Computed values

| compound | symmetry | method | result |
|---|---|---|---|
| Sr2CuP2 | C2/m | r²SCAN | Drude plasma frequency 0.28 eV; root-mean-square Fermi velocity 1.93 ×10⁵ m/s; min. plasma freq. 0.19 eV; ωp,max 0.38 eV; product of resistivity and electron mean free path along the most favourable axis 900 ×10⁻¹⁶ Ω m² |
| Ta2RuSi2 | P4/mbm | r²SCAN | Drude plasma frequency 1.26 eV; root-mean-square Fermi velocity 2.63 ×10⁵ m/s; ρλ 85.8 ×10⁻¹⁶ Ω m²; min. plasma freq. 1.26 eV; ωp,max 1.28 eV; product of resistivity and electron mean free path along the most favourable axis 78.1 ×10⁻¹⁶ Ω m² |